At the r2SCAN meta-GGA level, Mg substituting for Ag in RbAgHgSe2 (C2/m) (1 in 6) shows a substitution energy of -1.61 eV.
According to r2SCAN meta-GGA, Y6Al2O (Fm-3m) has a formation energy of -0.89 eV per atom.
According to HSE06 hybrid DFT, Hg₄S₃Se (P3m1) has a calculated gap between filled and empty levels of 0.137 eV.
At the HISS level, Sc2Co3Ga (P63/mmc) shows a density of states within about 0.4 eV of the Fermi level of 0.366 states/eV per atom, a spin polarisation near the Fermi level of -34.47 % and a largest spin moment on one atom of 1.952 μB.
According to HSE06+D3(BJ), an atomically thin sheet of BiTeSe₄ (P2/m) (layer number N = 1) has a calculated band gap of 0.00 eV.
At the SCAN+rVV10 level, an In substitutional on vanadium in scheelite-type yttrium orthovanadate (I4₁/a) (sublattice concentration 1/4) shows a calculated widest gap near the Fermi level of 1.904 eV and a calculated gap between filled and empty levels of 0.652 eV. In the lab, undoped YVO4 (I41/amd) shows a band gap of 3.8 eV.
At the r2SCAN meta-GGA level, Hg substituting for In in Cs2KInCl6 (Fm-3m) (1 in 4) shows a substitution energy of 4.31 eV.
According to r2SCAN meta-GGA, the RuWO₄ (100) surface (Cmmm) (10.2 Å thick film) has a density of states within about 0.2 eV of the Fermi level of 0.586 states/eV per atom.
According to r2SCAN meta-GGA, CuSbS₃ (C2/m) has a formation energy of -0.11 eV per atom.
According to r2SCAN meta-GGA, SrAcFeO4 (I4mm) has a lattice constant a of 3.888 Å and a lattice constant c of 13.10 Å.
At the r2SCAN meta-GGA level, a neutral P-on-Au antisite in La2Pd3AuP4 (P-4m2) (40-atom cell, from the pure elements) shows a formation energy of 1.04 eV.
At the PET-OMAD-S (machine-learned potential) level, the neutral Hf self-interstitial in Al₂Pd₈Hf (Immm) (33-atom cell, μi = μi(pure element)) shows a formation energy of -1.64 eV.
At the BEEF-vdW level, a neutral Cu vacancy (site 2 of 2) in LaPd6Cu6 (C2/m) (26-atom cell) shows a density of states within about 0.4 eV of the Fermi level of 0.324 states/eV per atom.
According to r2SCAN meta-GGA, a neutral H interstitial in CrAl8 (I4/mmm) (27-atom cell) has a density of states within about 0.4 eV of the Fermi level of 0.421 states/eV per atom, a spin polarisation near the Fermi level of 4.02 %, a net spin moment of the cell of 9.849 μB and a largest spin moment on one atom of 3.133 μB.
According to BEEF-vdW, an Ag substitutional on Ru (14-fold site) in Al₂RhRu₂Nb (P4mm) (sublattice concentration 1/8) has a density of states within about 0.4 eV of the Fermi level of 0.609 states/eV per atom.
At the HSE06 hybrid DFT level, the (11-20) surface of Nb4InC2Bi (P-6m2) (4.9 Å film) shows a calculated band gap of 0.00 eV.